Simulation summary

r²SCAN gives NiGe2O6 (Pnnm) a calculated density of 6.09 g cm⁻³ and a cohesive energy per atom of 4.73 eV/atom.

r²SCAN predicts that Mn4Fe3Ga2 (P-1) has a calculated density of 7.27 g cm⁻³, a formation energy ΔEcp relative to the most competing phases of 83 meV atom⁻¹, a cohesive energy per atom of 3.68 eV/atom and a total DOS at the Fermi energy of 0.51 per eV per atom.

r²SCAN predicts that Zr3Co39Ga38 (P4/m) has a calculated density of 8.97 g cm⁻³, a formation energy ΔEcp relative to the most competing phases of 43 meV atom⁻¹, a cohesive energy per atom of 4.06 eV/atom and a total DOS at the Fermi energy of 0.31 per eV per atom.

r²SCAN gives Mn3Ga4 (C2/m) a calculated density of 6.78 g cm⁻³, a formation energy ΔEcp relative to the most competing phases of 65 meV atom⁻¹, a cohesive energy per atom of 3.15 eV/atom and a total DOS at the Fermi energy of 0.41 per eV per atom.

r²SCAN+U gives O3-NaCoO2 a calculated density of 5.08 g cm⁻³ and a formation energy ΔEcp relative to the most competing phases of -68 meV atom⁻¹.

r²SCAN+rVV10 predicts that W3Si4As2 (I4/mmm) has a calculated density of 9.83 g cm⁻³, a formation energy ΔEcp relative to the most competing phases of 138 meV atom⁻¹, a cohesive energy per atom of 5.74 eV/atom and a total DOS at the Fermi energy of 0.78 per eV per atom.

r²SCAN+rVV10 gives InGaTe2 (R3m) a calculated density of 5.51 g cm⁻³, a formation energy ΔEcp relative to the most competing phases of 24 meV atom⁻¹ and a cohesive energy per atom of 3.06 eV/atom.

r²SCAN+rVV10 gives MoSi2N4 (R3m) a calculated density of 4.81 g cm⁻³, a formation energy ΔEcp relative to the most competing phases of 28 meV atom⁻¹ and a cohesive energy per atom of 6.10 eV/atom.

r²SCAN predicts that Ca4Ir6O19 (I23) has a calculated density of 7.19 g cm⁻³, a formation energy ΔEcp relative to the most competing phases of 36 meV atom⁻¹, a cohesive energy per atom of 5.15 eV/atom and a total DOS at the Fermi energy of 0.19 per eV per atom.

r²SCAN predicts that NaHf6TaC6Bi2 (P-3m1) has a calculated density of 11.98 g cm⁻³, a formation energy ΔEcp relative to the most competing phases of 62 meV atom⁻¹, a cohesive energy per atom of 6.95 eV/atom and a total DOS at the Fermi energy of 0.27 per eV per atom.

r²SCAN predicts that W3Cu2SiC (Fd-3m) has a calculated density of 13.99 g cm⁻³, a formation energy ΔEcp relative to the most competing phases of -17 meV atom⁻¹, a cohesive energy per atom of 6.42 eV/atom and a total DOS at the Fermi energy of 0.06 per eV per atom.

r²SCAN gives La2Pt4In3 (Cmce) a calculated density of 12.01 g cm⁻³, a formation energy ΔEcp relative to the most competing phases of 31 meV atom⁻¹, a cohesive energy per atom of 5.14 eV/atom and a total DOS at the Fermi energy of 0.50 per eV per atom.

r²SCAN gives Ac2CuO4 (Pbcm) a calculated density of 9.06 g cm⁻³, a formation energy ΔEcp relative to the most competing phases of 22 meV atom⁻¹ and a cohesive energy per atom of 5.99 eV/atom.

r²SCAN+rVV10 gives rock-salt MgSe (Fm-3m) a calculated density of 4.24 g cm⁻³ and a cohesive energy per atom of 3.73 eV/atom. Experimentally, it has a density of 4.2 g/cm³ (rock salt). Experimentally, MgSe (phase not stated) has a cohesive energy of 662 kJ/mol (heats of formation).

r²SCAN+rVV10 predicts that RaNbO3 (Amm2) has a calculated density of 8.49 g cm⁻³, a formation energy ΔEcp relative to the most competing phases of 40 meV atom⁻¹, a cohesive energy per atom of 6.45 eV/atom and a total DOS at the Fermi energy of 0.26 per eV per atom.

r²SCAN+rVV10 gives Rb2MgSiS4 (I-42m) a calculated density of 2.94 g cm⁻³, a formation energy ΔEcp relative to the most competing phases of 49 meV atom⁻¹ and a cohesive energy per atom of 3.93 eV/atom.

HSE06 gives MgNiTi4O10 (Pmma) a calculated density of 4.01 g cm⁻³ and a formation energy ΔEcp relative to the most competing phases of 13 meV atom⁻¹.

r²SCAN predicts that LiRhPd3Zn3 (R-3m) has a calculated density of 9.64 g cm⁻³, a formation energy ΔEcp relative to the most competing phases of 7 meV atom⁻¹, a cohesive energy per atom of 3.53 eV/atom and a total DOS at the Fermi energy of 0.18 per eV per atom.

r²SCAN gives Ba2HfZrPd4 (P4/mmm) a calculated density of 8.73 g cm⁻³, a formation energy ΔEcp relative to the most competing phases of 99 meV atom⁻¹, a cohesive energy per atom of 4.62 eV/atom and a total DOS at the Fermi energy of 0.79 per eV per atom.

r²SCAN gives Mg4ZnS5 (I4/m) a calculated density of 3.10 g cm⁻³, a formation energy ΔEcp relative to the most competing phases of 70 meV atom⁻¹ and a cohesive energy per atom of 3.77 eV/atom.

r²SCAN predicts that pseudobrookite-type Al2TiO5 has a calculated density of 3.73 g cm⁻³, a formation energy ΔEcp relative to the most competing phases of 23 meV atom⁻¹ and a cohesive energy per atom of 6.55 eV/atom. As measured, it has a density of 3.702 g/cm³.

r²SCAN gives Pb4LuNb3O13 (P1) a calculated density of 7.92 g cm⁻³ and a cohesive energy per atom of 5.89 eV/atom.

r²SCAN predicts that K2Mg[B6O7(OH)6]2·4H2O (P-1) has a calculated density of 2.05 g cm⁻³, a formation energy ΔEcp relative to the most competing phases of -1 meV atom⁻¹ and a cohesive energy per atom of 5.14 eV/atom.

r²SCAN+rVV10 gives B2SO6 (P21/c) a calculated density of 2.63 g cm⁻³, a formation energy ΔEcp relative to the most competing phases of 15 meV atom⁻¹ and a cohesive energy per atom of 5.63 eV/atom.

r²SCAN gives Ni4VO8 (R3m) a calculated density of 5.12 g cm⁻³, a formation energy ΔEcp relative to the most competing phases of 179 meV atom⁻¹ and a cohesive energy per atom of 4.86 eV/atom.

optB86b-vdW predicts that Hf3HSe2 (Imm2) has a calculated density of 11.07 g cm⁻³ and a total DOS at the Fermi energy of 0.365 per eV per atom.

r²SCAN gives NbRh (Pmma) a calculated density of 10.38 g cm⁻³, a formation energy ΔEcp relative to the most competing phases of 6 meV atom⁻¹, a cohesive energy per atom of 6.36 eV/atom and a total DOS at the Fermi energy of 0.83 per eV per atom.

r²SCAN gives Ba2Zn(BO3)2 (C2/m) a calculated density of 5.47 g cm⁻³ and a cohesive energy per atom of 5.90 eV/atom.

r²SCAN gives ThSiC2 (I-42d) a calculated density of 8.42 g cm⁻³, a formation energy ΔEcp relative to the most competing phases of 290 meV atom⁻¹ and a cohesive energy per atom of 6.59 eV/atom.

r²SCANh gives BiCu15CdZn8Ge7S32 (P1) a calculated density of 4.52 g cm⁻³.

r²SCAN gives Ti4AuGa2Al9 (I4/mmm) a calculated density of 5.20 g cm⁻³, a formation energy ΔEcp relative to the most competing phases of 2 meV atom⁻¹, a cohesive energy per atom of 4.23 eV/atom and a total DOS at the Fermi energy of 0.37 per eV per atom.

r²SCAN gives TaW2Ga2B4 (Immm) a calculated density of 12.54 g cm⁻³, a formation energy ΔEcp relative to the most competing phases of 85 meV atom⁻¹, a cohesive energy per atom of 6.38 eV/atom and a total DOS at the Fermi energy of 0.21 per eV per atom.